| Formula | Symmetry | Theory | Remark | Highest optical phonon frequency at Γ [cm-1] |
|---|---|---|---|---|
| Ru₃CuAl₆ | Amm2, orthorhombic | MACE-MPA-0 (machine-learned potential) | without LO-TO splitting | 379 |